Calculated properties

GLLB-SC gives zinc-blende SiGe a calculated smallest direct gap of 2.215 eV.